First-principles data

HSE06 predicts that a S–vacancy defect pair (S_N–V_B) in cubic BN (charge +1, spin 1/2, about Cs symmetry, nucleus: B with 3 N at 1.53 to 1.55 Å and 1 S at 1.89 Å, 3.08 Å from the atom with the most spin) (remark: may be spin-contaminated) has a ¹¹B quadrupolar coupling constant CQ of 1.12 MHz, a ηQ of 0.34, a Voronoi atomic spin population ρ of -0.056 electrons, a s-orbital spin population in the atom's PAW sphere of -0.006 electrons and a p-orbital spin population in the atom's PAW sphere of -0.036 electrons.
rev-vdW-DF2 with HSE06 band edges predicts that the K interstitial (K_i) in YAG (Y3Al5O12) (Ia-3d) (chemical potentials referenced to the elemental phases) (remark: a lower state may be missing; not checked against measurements) has an E_form (EF at midgap) of 5.31 eV and a thermodynamically stable charge state at EF = E_VBM + Eg/2 of 1 e.
transition-state theory on rev-vdW-DF2//r2SCAN+rVV10 gives the reaction N-H* + SiH2(NEt2)2 → N-SiH2(NEt2)* + HNEt2 (first ligand exchange) on α-cristobalite SiO2(101) with a surface NH2 density of 4.9 nm⁻² (lateral cell size 1.63 nm²) (remark: r2SCAN+rVV10 missed its lab check on barriers; the surface is metastable, as it has a lower form) a base-10 logarithm of the forward reaction rate constant (s⁻¹) from the adsorbed complex at 100 °C of -5.2, a base-10 logarithm of the forward reaction rate constant (s⁻¹) from the adsorbed complex at 200 °C of -1.5, a base-10 logarithm of the forward reaction rate constant (s⁻¹) from the adsorbed complex at 300 °C of 0.9 and a base-10 logarithm of the forward reaction rate constant (s⁻¹) from the adsorbed complex at 400 °C of 2.6.
HSE06 gives a N-on-O substitution (N_O) in ordered Hf0.5Zr0.5O2 (Pc) (2Hf+2Zr-coordinated O site (mean 2.19 Å), net spin polarization 1 μB in the 0 charge state and 0 μB in the -1 charge state, 0 state taken in its metastable configuration) (remark: one charge is never the lowest (negative U)) a mass-weighted displacement ΔQ between charge states 0 and -1 of 3.00 amu^½ Å and a maximum atomic displacement between charge states 0 and -1 of 0.13 angstrom.
r2SCAN gives B on Si's site next to Si on N's site in β-Si3N4 (P63/m) (on the N site with 3 Si neighbours at a mean 1.73 Å, net spin 0 μB at charge +2 and 1 μB at charge +1) (remark: this method missed its lab check) an E(+/2+) - E_VBM of 0.85 eV and an E_CBM - E(+/2+) of 4.14 eV.
r2SCAN predicts that substitutional Mn on the Sc site at the Al3Sc(111)/Ru(0001) coincidence interface (1 solute per 0.87 nm², 3:13 surface unit cell match, twist angle 16.1°, Ru strain 2.7% and 2.7%) (remark: not checked against measurements; an idealized interface, with no sites tried inside the Ru; the conductor would break within itself first) has an E_seg^FS from substitutional bulk Al3Sc to the Ru fracture surface (negative = favorable) of 0.79 eV.
ωB97M-V/SMD//B3LYP-D4 predicts that the first intermediate in the aqueous cleavage of the Si-Si bond of Si(OH)F-Si on an edge of a ten-atom cage cut from silicon and capped with H, as on a (100) face (a cluster model of silicon) by NH2O⁻ (3 further explicit waters, etchant at 1 mol/L, associative path; at this point: adduct) has a WBI of the Si–Si bond to the leaving group of 0.87, a partial charge on the central Si from IAO population analysis of 1.18 e and an IAO atomic charge on the departing Si atom of -0.04 e.
HSE06 on r2SCAN+rVV10 geometries predicts that layered hexagonal (held flat) GaN with Sr on 4.17% of the cation sites and Ti on 4.17% of the cation sites (stress-free, one quasi-random Ga44Sr2Ti2N48 cell) (remark: this method missed its lab check) has a calculated VBM–CBM gap (counting any defect levels) of 2.63 eV.